Calculated properties

- C$_6$H$_4$BCl$_3$N$_2$Te (space group C2/m, monoclinic): r2SCAN+D3(BJ) average nearest-neighbor distance at the 2-coordinate Te site 2.016 Å